Computed values

## 1T-S2V (P-3m1), F replacing S, 25% F substitution
optPBE-vdW results
density of states within about 0.4 eV of the Fermi energy: 0.714 states/eV per atom
spin polarization ratio near the Fermi energy: 57.97 %
net spin magnetization integrated over the cell: 2.515 Bohr magnetons
maximum local spin moment: 1.852 Bohr magnetons

## IrGaO4 (I41md), neutral Ir vacancy, 24-atom cell
r2SCAN results
density of states within about 0.4 eV of the Fermi energy: 0.518 states/eV per atom

## In9LaY2 (P4/mmm), Sn replacing In (site 3 of 4), 1/18 substitution
optPBE-vdW results
density of states within about 0.4 eV of the Fermi energy: 0.474 states/eV per atom

## La3Y5S8 (R-3m), neutral S vacancy (next to 3 La and 3 Y), 32-atom cell
r²SCAN+rVV10 results
density of states within about 0.4 eV of the Fermi energy: 0.479 states/eV per atom

## NiSi2Sr (R-3m)
vdW-DF2 results
density of states within about 0.4 eV of the Fermi energy: 0.353 states/eV per atom

## AgAl7Ca2 (C222), Sn replacing Al (site 4 of 5), 1/21 substitution
PBEsol results
density of states within about 0.4 eV of the Fermi energy: 0.292 states/eV per atom

## Cu4Hf3Si4 (C2/m)
LDA results
density of states within about 0.4 eV of the Fermi energy: 0.397 states/eV per atom

## Nb2PdS6 (C2/m), neutral H interstitial defect, 27-atom supercell
r2SCAN results
density of states within about 0.4 eV of the Fermi energy: 0.168 states/eV per atom

## Al5NiY (P4/mmm), Sc replacing Y, 1/4 substitution
TM results
density of states within about 0.4 eV of the Fermi energy: 0.334 states/eV per atom

## AgBa4Mg3 (P4/mmm), In replacing Mg (14-fold site), 1/12 substitution
r2SCAN results
density of states within about 0.4 eV of the Fermi energy: 0.893 states/eV per atom

## B5CMo10 (P2), two dopants in close proximity
r²SCAN+D3(BJ)-ATM results
density of states within about 0.4 eV of the Fermi energy: 0.508 states/eV per atom

## Ag3In3Ni4 (P-3m1), neutral Ag vacancy (11-fold site), 30-atom supercell
HSE06 results
density of states within about 0.4 eV of the Fermi energy: 0.402 states/eV per atom

## MgMnP (P4/nmm), Ag substituting for Mg, 1 in 8
HSEsol results
density of states within about 0.4 eV of the Fermi energy: 0.218 states/eV per atom
spin polarization ratio near the Fermi energy: -54.77 %
net spin magnetization integrated over the cell: 32.61 Bohr magnetons
maximum local spin moment: 3.991 Bohr magnetons

## 1T-Se2Ti, Ge replacing Ti, 1/9 substitution
HSE06 results
density of states within about 0.4 eV of the Fermi energy: 0.133 states/eV per atom

## OZr2 (P-31m), neutral O vacancy (site 1 of 2), 27-atom supercell
HSEsol results
remark: doubtful: the average over energy may be far from the value at the Fermi level itself, and can even change the other way
density of states within about 0.4 eV of the Fermi energy: 0.336 states/eV per atom

## AsBi2Se (R-3m)
PBEsol results
density of states within about 0.4 eV of the Fermi energy: 0.487 states/eV per atom